interstitial O near the interface of HfO2/SiO2 on Si0.75Ge0.25(001) strained to Si, 0.9 Å into the amorphous SiO2 from interface 1, the upper (001) face of Si0.75Ge0.25 against SiO2, bonded to 2 Si at charge 0, bonded to 2 Si at charge -2
functional: HSE06 hybrid DFT
remark: one site in one model; one charge is only metastable; its rebonding leaves an atom further out short of a bond; the defect moves or rebonds away from this site; not converged with the cell's size; its depth differs with its charge; this method missed its lab check; includes rebonding
vertical level above valence band of Si0.75Ge0.25 (charge -1 to -2): 1.35 eV
relaxation energy after the vertical transition (charge -1 to -2): 2.88 eV
mass-weighted displacement ΔQ between the charge states (-1/-2): 24.5 amu^½ Å